First-principles data

| Crystal | Symmetry | Case | Functional | Result |
|---|---|---|---|---|
| CsNa2Sb | Fm-3m | - | DFT (r2SCAN) | E_g^dir (r2SCAN starting bands) 1.51 eV |
| orthorhombic KYCdTe₃ | #63 | - | r2SCAN+rVV10 | density ρ 5.11 g/cm^3; formation energy with respect to competing phases 23 meV per atom; cohesive energy 3.61 eV/atom |
| Cs2Ge2S5 | C2/c | - | hybrid DFT (HSE06) | computed band gap E_g 3.7 eV |
| triclinic LiBrO₃·H₂O | #1 | - | rev-vdW-DF2 | heat of formation -0.8 eV/atom |
| tetragonal LiBa₂Bi₂Sb | #107 | - | r2SCAN+rVV10, for the best-conducting or the mean polarisation | lowest plasmon energy (best-conducting or mean polarization) 11.05 eV |
| rhombohedral V₂MoRh₉ | #160 | - | DFT (r2SCAN) | heat of formation -0.4 eV/atom |
| orthorhombic WRe₂B | #63 | - | DFT (r2SCAN) | heat of formation -0.3 eV/atom |
| α-ThSi2-type LaSi₂ | - | - | DFT-PBEsol | resistivity anisotropy ρ_max/ρ_min 1.07; phonon contribution to the resistivity at T = 300 K along the best-conducting axis 19.72 μΩ-cm; electrical resistivity of a square nanowire 8 nm wide at 300 K 33.4 μΩ-cm; Drude relaxation time at 300 K 8.4 fs; ħω_p (PBEsol) 5.32 eV; resistivity due to phonon scattering at 77 K, calculated with Ziman's formula 2.68 μΩ-cm |
| SrAlSiH | P3m1 | - | DFT (r2SCAN) | max. k_t² 3.3 %; maximum d_33 over all orientations 8.9 pC/N; maximum longitudinal piezoelectric constant e_33 0.62 C m⁻²; highest e31,f of a substrate-clamped film 0.41 C m⁻²; highest longitudinal piezoelectric g coefficient 55.2 mV m/N; maximum piezoelectric energy-harvesting FOM (e31,f)²/(ε_0ε_r) 1.1 GPa |
| tetragonal Ba₄HgGa | #123 | - | linear response in r2SCAN | EPC constant λ calculated with r2SCAN 0.32 |
| tetragonal NiPtZn₂ | #139 | - | DFT-PBEsol | ρ(300 K) 4 μΩ-cm |
| monoclinic Zn₁₄As₂S₁₇ | #8 | - | hybrid DFT (HSE06) | computed band gap E_g 2.4 eV |
| monoclinic KLiP₂O₆ | #14 | - | r2SCAN+rVV10 | heat of formation -2.5 eV/atom |
| MgTiRhIr | F-43m | - | DFT-PBEsol | heat of formation -0.7 eV/atom |
| In4NbMoS4 | P-6m2 | - | r2SCAN, from the Fermi surface | ⟨ħω_p⟩ 5.55 eV |
| NaCa3SnSb | Pmn21 | gap: G0W0, wavelength: 700, thickness: 500 | G₀W₀@r2SCAN | computed G₀W₀ quasiparticle gap to which the spectrum is aligned 1.38 eV |